formula  system  theory  remark  2M_S at R = 0.6 Å  2M_S at R = 0.7 Å  2M_S at R = 1.2 Å  2M_S at R = 1.8 Å  2M_S at R = 2 Å
neutral Cl atom interacting with a neutral Tc atom in vacuum  spin treatment: unrestricted, state: lowest found  scalar-relativistic Hartree-Fock  unlike r2SCAN's  2  2  4  6  6